Simulation summary

BaPbSn2O6 [Pmm2] by MACE-MPA-0 (machine-learned potential) -> cell volume per atom 14.5 Å^3/atom
(100) TiPdSi2 surface [Pmn2_1], d_slab = 7.8 Å by PBE (remark: doubtful: it includes the strain energy of another functional's geometry) -> E_surf 1.16 J/m2
Zn2GaAl3O8 [P1], neutral Zn vacancy (site 1 of 2), 28-atom cell, from the pure elements by PET-OMat-S (machine-learned potential) -> defect formation enthalpy ΔH_f 5.50 eV
BiSbI6 [R3] by PET-MAD-S 1.6+D3(BJ) (machine-learned potential) -> formation energy per atom -0.73 eV per atom
(11-20) GaAlO3 surface [R-3], d_slab = 7.4 Å by PBE -> E_surf 1.51 J/m2
cubic GeTe [Fm-3m], (100) surface, 6.0 Å film by PBE+rVV10L -> ionisation energy 3.97 eV
Ca3GaAl2Sb [Imm2] by LDA (remark: doubtful: it includes the strain energy of another functional's geometry) -> formation energy per atom -0.52 eV per atom
(001) AgP2 surface [P2_1/c], d_slab = 10.7 Å by PBEsol -> E_surf 1.11 J/m2
(110) c-BN surface, d_slab = 5.1 Å by RPBE (remark: doubtful: it includes the strain energy of another functional's geometry) -> E_surf 2.42 J/m2
Mo4SeS7 [Cm] by PBE+D3(BJ) -> cell length a 24.95 Å, unit-cell edge length b 3.164 Å, lattice parameter c 5.477 Å
monoclinic ZrO2 [P2_1/c] by PBEsol (remark: doubtful: it includes the strain energy of another functional's geometry) -> formation energy per atom -3.56 eV per atom; vs expt.: formation enthalpy = -258.2 kcal/mol (baddeleyite)
(0001) SnGe surface [R-3m], 7.1-Å-thick slab passivated with hydrogen by LDA -> E_vac − E_CBM 4.62 eV